- Pt3RhCoLa in Imma: hybrid DFT (HSE06) (remark: not the ground state) formation enthalpy -0.79 eV per atom
- W2O3I4 in C2/m, atomically thin sheet, 1L: hybrid DFT (HSE06) (remark: doubtful: it includes the strain energy of another functional's geometry) formation enthalpy -1.07 eV per atom
- Sn2TiZr5 in Pm: DFT (r2SCAN) formation enthalpy -0.36 eV per atom
- BiCdKCl6 in P312: vdW-DF3-opt1 (remark: doubtful: it includes the strain energy of another functional's geometry) formation enthalpy -1.43 eV per atom
- Ag2Li3O4 in C2/m: MACE-MPA-0 (machine-learned potential) formation enthalpy -1.12 eV per atom
- NiCo3Se4S4 in C2/m: TM (remark: doubtful: it includes the strain energy of another functional's geometry) formation enthalpy -0.37 eV per atom
- Ga2AsSb in I-42d: DFT (r2SCAN) formation enthalpy -0.33 eV per atom
- Pt3Co8 in C2/m: DFT (r2SCAN) formation enthalpy -0.09 eV per atom
- MoW4Al in C2/m: SevenNet-0 (machine-learned potential) formation enthalpy -0.08 eV per atom
- Ga2Au3AgTi2 in P4mm: MACE-MPA-0 (machine-learned potential) formation enthalpy -0.23 eV per atom
- GaInCu2S4 in I-42m: PET-OMat-S (machine-learned potential) formation enthalpy -0.54 eV per atom
- SnTaZrSe6 in Cm: vdW-DF-C09 (remark: doubtful: it includes the strain energy of another functional's geometry) formation enthalpy -0.84 eV per atom
- GaInTe2 in I4/mcm: hybrid DFT (HSE06) (remark: doubtful: it includes the strain energy of another functional's geometry) formation enthalpy -0.36 eV per atom
- CdRbKCl2Br2 in Cmcm: DFT (PBEsol) formation enthalpy -1.58 eV per atom
- Pb4Ag3ZnBa4 in Imm2: SevenNet-l3i5 (machine-learned potential) formation enthalpy -0.44 eV per atom
- NiCuCa2Si4 in Imm2: hybrid DFT (HSE06) formation enthalpy -0.40 eV per atom
- MgCu3O4 in Pm-3m: RPA@r²SCAN formation enthalpy -1.17 eV per atom
- Sn2TaS4Se2 in Cm: vdW-DF-cx (remark: doubtful: it includes the strain energy of another functional's geometry) formation enthalpy -0.64 eV per atom
- SnMg4Se5 in Imm2: PET-OMat-S (machine-learned potential) formation enthalpy -1.02 eV per atom
- Na4K2Cs2TeSe3 in Pm: DFT (PBEsol) formation enthalpy -1.05 eV per atom
- TaHfSe2Te2 in Cm, atomically thin sheet, 1L: PET-OMat-S (machine-learned potential) (remark: doubtful: it includes the strain energy of another functional's geometry) formation enthalpy -0.80 eV per atom
- YK3Cl6 in R-3: DFT (PBEsol) formation enthalpy -2.16 eV per atom
- AlAg4Ti in Cmmm: OFR2 (remark: doubtful: it includes the strain energy of another functional's geometry) formation enthalpy -0.04 eV per atom
- Ag2CdGeTeS3 in P1: hybrid DFT (HSE06) formation enthalpy -0.38 eV per atom
- Pb3GeSe4 in Pm: rVV10 formation enthalpy -0.31 eV per atom
- Mn4Ga4Al3In in Imm2: MACE-MPA-0 (machine-learned potential) formation enthalpy -0.16 eV per atom
- Sc6GeTe5 in C2/m: MS0 (remark: doubtful: it includes the strain energy of another functional's geometry) formation enthalpy -1.17 eV per atom
- AlRuNbMg in F-43m: DFT (PBEsol) formation enthalpy -0.30 eV per atom
- Re2SSe2Te in P-1, atomically thin sheet, 1L: LAK (remark: doubtful: it includes the strain energy of another functional's geometry) formation enthalpy -0.34 eV per atom
- Cr2CuCoO8 in C2/m: WC (remark: doubtful: it includes the strain energy of another functional's geometry) formation enthalpy -1.43 eV per atom
- Mg2Hg3S4Se in Imm2: r²SCAN-L (remark: doubtful: it includes the strain energy of another functional's geometry) formation enthalpy -0.60 eV per atom
- BaPt4In6 in I-42m: DFT (r2SCAN) formation enthalpy -0.68 eV per atom